PbBiMnO4 in Pc by r²SCAN+U => formation energy per atom -1.6 eV/atom
ScSbS3 in P21/m by r²SCAN+rVV10 => formation energy per atom -1.2 eV/atom